Calculated properties

1. Cd2AsF (R3m), at 2 GPa: DFT (PBEsol) (remark: doubtful) DOS near E_F (about ±0.2 eV) 0.039 states/eV per atom
2. AuGaSeTe (P-6m2): PBE+D3(BJ) DOS near E_F (about ±0.2 eV) 0.374 states/eV per atom
3. hcp Ir (P63/mmc), -2% biaxial strain in the (0001) plane: DFT (PBEsol) DOS near E_F (about ±0.2 eV) 1.121 states/eV per atom, average Fermi velocity 5.861 10⁵ m/s, mean in-plane stress (negative in compression) -14.78 GPa
4. CdSe2Sn (P4mm), in the CdSnS2 lattice: DFT (PBE) DOS near E_F (about ±0.2 eV) 0.305 states/eV per atom, average Fermi velocity 3.983 10⁵ m/s
5. gamma-MoC (P-6m2): DFT (PBEsol) DOS near E_F (about ±0.2 eV) 0.208 states/eV per atom, average Fermi velocity 5.731 10⁵ m/s
6. Ni2RuSi6 (I4/mmm), at a pressure of 4.5 GPa: DFT (PBEsol) DOS near E_F (about ±0.2 eV) 0.281 states/eV per atom
7. C5Hf2Nb2Ta (C2/m), shear strain of +2.25% between the [100] and [010] directions: DFT (PBEsol) DOS near E_F (about ±0.2 eV) 0.308 states/eV per atom, strain energy per atom 4.615 meV atom⁻¹, shear component of the stress tensor 5.793 GPa
8. Fe2Pt3 (R-3m), (0001) in-plane biaxial strain of -1.5%, no out-of-plane cell relaxation: DFT-LDA DOS near E_F (about ±0.2 eV) 1.231 states/eV per atom, DOS spin polarization near E_F 0.50 %, maximum site-projected spin moment 2.140 μB, strain energy per atom 11.17 meV atom⁻¹, mean in-plane stress (negative in compression) -9.239 GPa